Simulation summary

With r²SCAN, we obtain for ordered Sr₀.₈Ba₀.₂S (space group I4/mmm, no. 139) a V/N of 29 Å^3/atom. With GGA-PBEsol, we obtain for BaCuAgGeS3Se (space group P1) (on the lattice of SrCuAgGeS3Se) a lowest zone-centre optic mode frequency (negative when imaginary) of 12.47 cm-1. Calculations on YAg₂Zn₂ intermetallic (space group I4/mmm, no. 139) (-2.4% (110) biaxial strain) with HSE yield a calculated VBM–CBM gap of 0.0 eV. Calculations on ordered Ba₀.₅Sr₀.₅Al₂ (space group F-43m, no. 216) with AM05 yield a formation enthalpy of -0.2 eV per atom. Calculations on silver thallium bismuth oxide (Ag₃Tl₂BiO₆) (space group C2/m, no. 12) (-0.8% (100) biaxial strain) with GGA-PBEsol (remark: without LO-TO splitting) yield a highest Γ-point phonon frequency of 534 cm-1. With DFT-LDA, we obtain for Ti2W (space group P-3m1) a calculated VBM–CBM gap of 0.0 eV. Calculations on potassium copper arsenide (KCu₂As₂) (space group I4/mmm, no. 139) with r2SCAN+rVV10 yield a calculated VBM–CBM gap of 0.0 eV. Calculations on RbHgAlF6 (space group P312) (on the lattice of RbHgGaF6) with HSE yield a calculated VBM–CBM gap of 5.2 eV. With r²SCAN, we obtain for Pt2Cu (space group C2/c) a λ of 0.461 and an electron mean free path at 300 K of 5.051 nm. Calculations on strontium lanthanum platinum phosphide (SrLaPt₂P₂) (space group P-3m1, no. 164) with r²SCAN yield a cell length a of 4.172 Å, a c of 8.603 Å, a crystal density of 8.689 g cm⁻³ and a mean NN distance of 2.680 Å. Calculations on ZrTa intermetallic (space group P4/nmm, no. 129) with SOGGA yield a density of states within about 0.2 eV of the Fermi energy of 1.313 states/eV per atom, a ⟨vF⟩ of 4.054 10⁵ m/s, a G_Hill of 50.11 GPa, a Hill Young's modulus EH of 133.3 GPa, a C11 of 207.6 GPa and a C12 of 89.40 GPa. Calculations on barium strontium tin sulfide (BaSr₃Sn₂S₈) (space group C2, no. 5) with MACE-MPA-0 (machine-learned potential) yield a bulk elastic modulus of 30 GPa. Calculations on indium aluminum nitride (InAl₂N₃) (space group Cmc2₁, no. 36) with r²SCAN yield a cell length a of 9.759 Å, a b lattice parameter of 5.611 Å, a c of 5.199 Å, a crystal density of 4.918 g cm⁻³ and a mean NN distance of 1.934 Å. Calculations on Ti₆HfAl intermetallic (space group P-6m2, no. 187) with HSE yield a vL (polycrystal) of 5.908 km/s, an aggregate shear-wave velocity VS of 3.237 km/s and a θD from elastic constants of 412.5 K. With r2SCAN+rVV10, we obtain for barium iridium gold nitride (Ba₂IrAuN) (space group P4/mmm, no. 123) a V/N of 25 Å^3/atom. With r2SCAN+SOC, we obtain for Ti₅Ag₃ intermetallic (space group P-4m2, no. 115) a density of states within about 0.2 eV of the Fermi energy of 0.977 states/eV per atom, a maximum local spin moment of 1.146 μ_B and a largest magnitude of the atomic orbital moment μL of 0.015 μ_B.